compound & symmetry & functional & result \\
\hline
CsPbPS$_{4}$ & Pnma, orthorhombic & r2SCAN & optical dielectric constant 4.97 \\
BiCuO$_{2}$ & P2$_{1}$/m, monoclinic & PBEsol & optical dielectric constant 7.46; minimum optical phonon frequency at q = 0 63 cm^-1; highest Γ-point phonon frequency including LO–TO splitting 668 cm^-1; mean wavenumber of the polar vibrational modes 105 cm^-1 \\
potassium uranate (K$_{2}$UO$_{4}$) & I4/mmm, tetragonal & r2SCAN & optical dielectric constant 3.58 \\
K$_{3}$NaAu$_{2}$P$_{2}$ & Pm, monoclinic & r2SCAN & optical dielectric constant 7.04 \\
Ta2O4(TeO3) & C2 & r2SCAN & optical dielectric constant 5.02 \\
K2NiF4-type K$_{2}$MgF$_{4}$ & - & r2SCAN & optical dielectric constant 1.96; min. optical phonon freq. 117 cm^-1; highest Γ-point phonon frequency including LO–TO splitting 551 cm^-1 \\
LiV$_{2}$ReO$_{9}$ & P4/n, tetragonal & r2SCAN & optical dielectric constant 3.93; min. optical phonon freq. 43 cm^-1; highest Γ-point phonon frequency including LO–TO splitting 1078 cm^-1; maximum refractive index n over all polarization directions 2.09; maximum principal value of the vanadium Born effective charge tensor 8.00 e \\
sodium hexafluorohafnate (Na$_{2}$HfF$_{6}$) & C2/c, monoclinic & r2SCAN & optical dielectric constant 2.17; minimum optical phonon frequency at q = 0 -23 cm^-1; highest Γ-point phonon frequency including LO–TO splitting 567 cm^-1 \\